First-principles data

loss of one F atom from adsorbed CH$_3$F to the Al/Ru-terminated RuAl(110) surface, leaving CH$_3$* and F*
functional: harmonic transition-state theory on optB88-vdW//rev-vdW-DF2
remark: the same calculation in rev-vdW-DF2 missed its lab check on barriers; the saddle is mainly another motion than the bond's breaking; further bonds break past the saddle
log10 of the forward rate constant in s⁻¹ at 200 °C: 6.9
log10 of the forward rate constant in s⁻¹ at 300 °C: 7.8
log10 of the forward rate constant in s⁻¹ at 400 °C: 8.4
log10 of the reverse rate constant in s⁻¹ at 300 °C, per site at unit coverages: -4.2
log10 of the reactive sticking probability at 300 °C: -4.2

loss of one Cl atom from adsorbed Ti(CH$_3$)Cl$_3$ to the N/Ti-terminated TiN(100) surface, leaving Ti(CH$_3$)Cl$_2$* and Cl*
functional: harmonic transition-state theory on rev-vdW-DF2
remark: this method missed its lab check on barriers
log10 of the forward rate constant in s⁻¹ at 200 °C: 2.1
log10 of the forward rate constant in s⁻¹ at 300 °C: 4.1
log10 of the forward rate constant in s⁻¹ at 400 °C: 5.5
log10 of the reverse rate constant in s⁻¹ at 300 °C, per site at unit coverages: 10.3
log10 of the reactive sticking probability at 300 °C: 0.0

the reaction RhCp(CO)2* → Rh(CO)2* + (Cp)* on Rh(111) precovered with 5.7 CO per nm², 1.57 nm² cell
functional: harmonic transition-state theory on r²SCAN+rVV10//rev-vdW-DF2
remark: the same calculation in rev-vdW-DF2 missed its lab check on clean surfaces' barriers; DFT didn't follow the whole path; the slab's lower magnetic state isn't used; may be too fast, as any rise to the separated fragments isn't counted
log10 of the forward rate constant in s⁻¹ at 200 °C: 6.1
log10 of the forward rate constant in s⁻¹ at 300 °C: 7.2
log10 of the forward rate constant in s⁻¹ at 400 °C: 8.1
log₁₀ of the reaction probability per gas-surface collision at 300 °C, without blocking by the layer: 0.0

reaction AlH(CH3)2* → AlH(CH3)* + CH3* on Al-terminated θ-CuAl2(001) precovered with 1.1 iPr-amd per nm², 1.83 nm² cell, iPr-amd: N,N'-diisopropylacetamidinate
functional: harmonic transition-state theory on rev-vdW-DF2
remark: this method missed its lab check on clean surfaces' barriers
log10 of the forward rate constant in s⁻¹ at 200 °C: 9.2
log10 of the forward rate constant in s⁻¹ at 300 °C: 9.5
log10 of the forward rate constant in s⁻¹ at 400 °C: 9.7
log10 of the reverse rate constant in s⁻¹ at 300 °C, per site at unit coverages: 8.4
log₁₀ of the reaction probability per gas-surface collision at 300 °C, without blocking by the layer: 0.0

CH$_3$CH$_2$I* dissociation to C$_2$H$_5$* + I* on N(CH$_3$)$_2$/Mo(110) with 4.5 N(CH$_3$)$_2$ species/nm², slab area 1.12 × 10⁻¹⁴ cm² per cell
functional: harmonic transition-state theory on r²SCAN+rVV10//rev-vdW-DF2
remark: the same calculation in rev-vdW-DF2 missed its lab check on clean surfaces' barriers; the program warned about an electronic state; the layer rearranges into a higher form than its reference, and a lower one may exist; the barrier may be too low, as DFT didn't follow the whole path
log10 of the forward rate constant in s⁻¹ at 200 °C: 13.0
log10 of the forward rate constant in s⁻¹ at 300 °C: 13.1
log10 of the forward rate constant in s⁻¹ at 400 °C: 13.1

CH$_3$CH(CH$_3$)NCHCHNC(CH$_2$)CH$_3$* dissociation to CH$_3$CH(CH$_3$)NCH* and CH$_3$C(CH$_2$)NCH* on the mixed Ni/Si termination of NiSi(010) (b < a < c setting)
functional: harmonic transition-state theory on RPBE//rev-vdW-DF2
remark: the saddle has no imaginary mode on a rigid slab; may include a sideways shift of the top layer, which this method favours
log10 of the forward rate constant in s⁻¹ at 200 °C: -3.3
log10 of the forward rate constant in s⁻¹ at 300 °C: -0.4
log10 of the forward rate constant in s⁻¹ at 400 °C: 1.6
log10 of the reverse rate constant in s⁻¹ at 300 °C, per site at unit coverages: -1.1
log10 of the reactive sticking probability at 300 °C: -3.9

the reaction CHCHCC* → C2H2* + C2* on Al/Cu-terminated η2-CuAl(001) (axes b < c < a)
functional: harmonic transition-state theory on r²SCAN+rVV10//rev-vdW-DF2
remark: the same calculation in rev-vdW-DF2 missed its lab check on barriers
log10 of the forward rate constant in s⁻¹ at 200 °C: 1.8
log10 of the forward rate constant in s⁻¹ at 300 °C: 3.6
log10 of the forward rate constant in s⁻¹ at 400 °C: 4.9
log10 of the reverse rate constant in s⁻¹ at 300 °C, per site at unit coverages: 6.1

reaction Ni(iPr-dad)2* → Ni(iPr-dad)* + iPr-dad* on Al-terminated Ni2Al3(10-11), iPr-dad: 1,4-diisopropyl-1,4-diazabutadiene
functional: harmonic transition-state theory on RPBE//rev-vdW-DF2
remark: the path may rise further; only an estimate, as no saddle converged
log10 of the forward rate constant in s⁻¹ at 200 °C: 6.8
log10 of the forward rate constant in s⁻¹ at 300 °C: 7.7
log10 of the forward rate constant in s⁻¹ at 400 °C: 8.4
log10 of the reactive sticking probability at 300 °C: -11.2

CH$_3$NC(CH$_3$)O(ads) → CH$_3$C(O)NCH$_2$(ads) + H(ads) on the Co(0001) surface
functional: harmonic transition-state theory on r²SCAN+rVV10//rev-vdW-DF2
remark: the same calculation in rev-vdW-DF2 missed its lab check on barriers
log10 of the forward rate constant in s⁻¹ at 200 °C: 5.3
log10 of the forward rate constant in s⁻¹ at 300 °C: 6.6
log10 of the forward rate constant in s⁻¹ at 400 °C: 7.6
log10 of the reverse rate constant in s⁻¹ at 300 °C, per site at unit coverages: 7.6

elementary step C$_2$H$_2$* + O* → CHC* + OH* on Ir(100)
functional: harmonic transition-state theory on RPBE//rev-vdW-DF2
log10 of the forward rate coefficient in s⁻¹ per surface site at 200 °C, for unit coverages of the reactants: -0.7
log10 of the forward rate coefficient in s⁻¹ per surface site at 300 °C, for unit coverages of the reactants: 1.7
log10 of the forward rate coefficient in s⁻¹ per surface site at 400 °C, for unit coverages of the reactants: 3.4
log10 of the reverse rate constant in s⁻¹ at 300 °C, per site at unit coverages: 3.1

CH$_3$CH$_2$OH* → CH$_2$CH$_2$OH* + H* step on ruthenium(0001) carrying 1.9 preadsorbed 1,3-cyclohexadiene (chd) molecules per nm², 1.59 nm² cell, chd: 1,3-cyclohexadiene
functional: harmonic transition-state theory on RPBE//rev-vdW-DF2
remark: the reactant is unbound in this method, so this means little
log10 of the forward rate constant in s⁻¹ at 200 °C: 1.5
log10 of the forward rate constant in s⁻¹ at 300 °C: 3.4
log10 of the forward rate constant in s⁻¹ at 400 °C: 4.7

MoO$_2$Cl$_2$* → MoOCl$_2$* + O* over Si-terminated tetragonal MoSi$_2$(112) in the presence of 6.5 CH$_3$ per nm², slab area 1.24 × 10⁻¹⁴ cm² per cell
functional: harmonic transition-state theory on RPBE//rev-vdW-DF2
remark: the surface itself rearranges; the layer rearranges into a higher form than its reference, and a lower one may exist; it may split as it lands; the layer has a lower arrangement that the search missed; may include a further rebuilding of the surface; may be too fast, as any rise to the separated fragments isn't counted
log10 of the forward rate constant in s⁻¹ at 200 °C: 7.1
log10 of the forward rate constant in s⁻¹ at 300 °C: 8.1
log10 of the forward rate constant in s⁻¹ at 400 °C: 8.8

reaction Ni(CH2CHCH2)(Cp)* → Ni(Cp)* + CH2CHCH2* on Al/Ni-terminated NiAl(110) precovered with 5.3 CH3 per nm², slab area 0.94 × 10⁻¹⁴ cm² per cell
functional: harmonic transition-state theory on RPBE//rev-vdW-DF2
remark: DFT didn't follow the whole path; may be too fast, as any rise to the separated fragments isn't counted; the reactant is unbound in this method, so this means little
log10 of the forward rate constant in s⁻¹ at 200 °C: -5.2
log10 of the forward rate constant in s⁻¹ at 300 °C: -2.0
log10 of the forward rate constant in s⁻¹ at 400 °C: 0.2

elementary step CH$_3$CH$_2$CH* → CH$_3$CH$_2$C* + H* on the Si-terminated (210) surface of HfSi (cell with b < c < a)
functional: harmonic transition-state theory on RPBE//rev-vdW-DF2
log10 of the forward rate constant in s⁻¹ at 200 °C: 2.9
log10 of the forward rate constant in s⁻¹ at 300 °C: 4.7
log10 of the forward rate constant in s⁻¹ at 400 °C: 6.0
log10 of the reverse rate constant in s⁻¹ at 300 °C, per site at unit coverages: 7.4

decomposition of HCO* into CH* and O* over Si/Ti-terminated TiSi$_2$(131) in the C54 phase (lattice constants ordered a < b < c)
functional: harmonic transition-state theory on RPBE//rev-vdW-DF2
log10 of the forward rate constant in s⁻¹ at 200 °C: 2.8
log10 of the forward rate constant in s⁻¹ at 300 °C: 4.6
log10 of the forward rate constant in s⁻¹ at 400 °C: 5.9
log10 of the reverse rate constant in s⁻¹ at 300 °C, per site at unit coverages: -7.7

SiH$_3$N(CH$_3$)$_2$(ads) → N(CH$_3$)$_2$(ads) + SiH$_3$(ads) on the Si-terminated (110) surface of Mo$_3$Si at a PF$_3$ precoverage of 3.7 nm⁻², slab area 1.35 × 10⁻¹⁴ cm² per cell
functional: harmonic transition-state theory on rev-vdW-DF2
remark: this method missed its lab check on clean surfaces' barriers; the layer rearranges into a higher form than its reference, and a lower one may exist; may be too fast, as any rise to the separated fragments isn't counted
log10 of the forward rate constant in s⁻¹ at 200 °C: -0.5
log10 of the forward rate constant in s⁻¹ at 300 °C: 2.1
log10 of the forward rate constant in s⁻¹ at 400 °C: 3.9

CH$_3$CH(CH$_2$)CH$_3$ ligand loss, Al(CH$_3$CH(CH$_2$)CH$_3$)3* → Al(CH$_3$CH(CH$_2$)CH$_3$)2* + CH$_3$CH(CH$_2$)CH$_3$*, on the Al/Sc-terminated Al$_3$Sc(111) surface carrying 5.4 preadsorbed I atoms per nm², slab area 2.03 × 10⁻¹⁴ cm² per cell
functional: harmonic transition-state theory on optB88-vdW//rev-vdW-DF2
remark: the same calculation in rev-vdW-DF2 missed its lab check on clean surfaces' barriers; the saddle has no imaginary mode on a rigid slab; may be too fast, as any rise to the separated fragments isn't counted
log10 of the forward rate constant in s⁻¹ at 200 °C: 1.5
log10 of the forward rate constant in s⁻¹ at 300 °C: 3.3
log10 of the forward rate constant in s⁻¹ at 400 °C: 4.6

loss of one F atom from adsorbed Hf(NH$_2$)F to the Hf/N-terminated HfN(100) surface, leaving Hf(NH$_2$)* and F*
functional: harmonic transition-state theory on RPBE//rev-vdW-DF2
log10 of the forward rate constant in s⁻¹ at 200 °C: -4.6
log10 of the forward rate constant in s⁻¹ at 300 °C: -1.5
log10 of the forward rate constant in s⁻¹ at 400 °C: 0.6
log10 of the reverse rate constant in s⁻¹ at 300 °C, per site at unit coverages: 5.2

dissociation of adsorbed Pt(cyclo[CH$_2$CH$_2$CHCHCH$_2$CHCHCH])(CH$_3$)$_2$ into Pt(CH$_3$)$_2$* and cyclo[CH$_2$CH$_2$CHCHCH$_2$CHCHCH]* on Pt(111)
functional: harmonic transition-state theory on RPBE//rev-vdW-DF2
remark: an adsorbate's ring lies on the surface, and has nearly left its metal
log10 of the forward rate constant in s⁻¹ at 200 °C: 8.4
log10 of the forward rate constant in s⁻¹ at 300 °C: 9.4
log10 of the forward rate constant in s⁻¹ at 400 °C: 10.1

reaction Co(tmeda)Cl2* → Co(CH3N(CH2)CH2CH2N(CH3)CH3)Cl2* + H* on Co/Si-terminated CoSi(100) precovered with 14.1 Si per nm², 1.56 nm² cell, tmeda: tetramethylethylenediamine
functional: harmonic transition-state theory on RPBE//rev-vdW-DF2
remark: the surface itself rearranges; an adsorbed state may be short-lived; may be too fast, as any rise to the separated fragments isn't counted
log10 of the forward rate constant in s⁻¹ at 200 °C: 1.8
log10 of the forward rate constant in s⁻¹ at 300 °C: 4.0
log10 of the forward rate constant in s⁻¹ at 400 °C: 5.5

the reaction HI* → H* + I* on Si-terminated tetragonal WSi2(112) precovered with 6.4 I per nm², 1.24 nm² cell
functional: harmonic transition-state theory on rev-vdW-DF2
remark: this method missed its lab check on clean surfaces' barriers; the surface itself rearranges
log10 of the forward rate constant in s⁻¹ at 200 °C: 6.7
log10 of the forward rate constant in s⁻¹ at 300 °C: 7.7
log10 of the forward rate constant in s⁻¹ at 400 °C: 8.4
log10 of the reverse rate constant in s⁻¹ at 300 °C, per site at unit coverages: 1.0
log₁₀ of the reaction probability per gas-surface collision at 300 °C, without blocking by the layer: -4.7

surface reaction CH$_3$N(CH$_3$)CH$_2$CH$_2$N(CH$_2$)CH$_2$_ads → CH$_3$N(CH$_3$)CH$_2$CH$_2$NCH$_2$_ads + CH$_2$_ads at the Co/Si-terminated (110) surface of CoSi$_2$
functional: harmonic transition-state theory on RPBE//rev-vdW-DF2
log10 of the forward rate constant in s⁻¹ at 200 °C: 8.1
log10 of the forward rate constant in s⁻¹ at 300 °C: 9.0
log10 of the forward rate constant in s⁻¹ at 400 °C: 9.7
log10 of the reverse rate constant in s⁻¹ at 300 °C, per site at unit coverages: -2.9

reaction SiH2Cl2* → SiHCl2* + H* on Si-terminated PtSi(011) (axes b < a < c) precovered with 3.8 CH3 per nm², slab area 1.58 × 10⁻¹⁴ cm² per cell
functional: harmonic transition-state theory on RPBE//rev-vdW-DF2
remark: the reactant is unbound in this method, so this means little
log10 of the forward rate constant in s⁻¹ at 200 °C: 8.6
log10 of the forward rate constant in s⁻¹ at 300 °C: 9.2
log10 of the forward rate constant in s⁻¹ at 400 °C: 9.6

HCN* dissociation to CH* + N* over Si-precovered, Si-terminated NbSi$_2$(10-12) (3.9 adatoms/nm²), slab area 1.53 × 10⁻¹⁴ cm² per cell
functional: harmonic transition-state theory on rev-vdW-DF2
remark: this method missed its lab check on clean surfaces' barriers; the search may have missed a lower arrangement of the layer
log10 of the forward rate constant in s⁻¹ at 200 °C: 1.9
log10 of the forward rate constant in s⁻¹ at 300 °C: 4.0
log10 of the forward rate constant in s⁻¹ at 400 °C: 5.4
log10 of the reactive sticking probability at 300 °C: -0.4

loss of one H atom from adsorbed CH$_3$CH$_2$CH$_3$ to the Si/Ti-terminated Ti$_5$Si$_3$(0001) surface, leaving CH$_3$CH$_2$CH$_2$* and H*
functional: harmonic transition-state theory on optB88-vdW//rev-vdW-DF2
remark: the same calculation in rev-vdW-DF2 missed its lab check on barriers; the program warned about an electronic state
log10 of the forward rate constant in s⁻¹ at 200 °C: 9.4
log10 of the forward rate constant in s⁻¹ at 300 °C: 10.0
log10 of the forward rate constant in s⁻¹ at 400 °C: 10.3
log10 of the reverse rate constant in s⁻¹ at 300 °C, per site at unit coverages: -5.8
log10 of the reactive sticking probability at 300 °C: -2.2

the reaction MoOI3* → MoI3* + O* on Si-terminated Mo5Si3(110)
functional: harmonic transition-state theory on rev-vdW-DF2
remark: this method missed its lab check on barriers
log10 of the forward rate constant in s⁻¹ at 200 °C: 11.0
log10 of the forward rate constant in s⁻¹ at 300 °C: 11.3
log10 of the forward rate constant in s⁻¹ at 400 °C: 11.5
log10 of the reverse rate constant in s⁻¹ at 300 °C, per site at unit coverages: -0.3

RhCl3* → RhCl2* + Cl* on Al/Rh-terminated RhAl(110) with 4.9 preadsorbed C2H5 per nm², lateral cell area: 1.01 nm²
functional: harmonic transition-state theory on optB88-vdW//rev-vdW-DF2
remark: the same calculation in rev-vdW-DF2 missed its lab check on clean surfaces' barriers; the layer rearranges into a higher form than its reference, and a lower one may exist; may be too fast, as any rise to the separated fragments isn't counted; further bonds break past the saddle
log10 of the forward rate constant in s⁻¹ at 200 °C: 9.9
log10 of the forward rate constant in s⁻¹ at 300 °C: 10.6
log10 of the forward rate constant in s⁻¹ at 400 °C: 11.0
log₁₀ of the reaction probability per gas-surface collision at 300 °C, without blocking by the layer: 0.0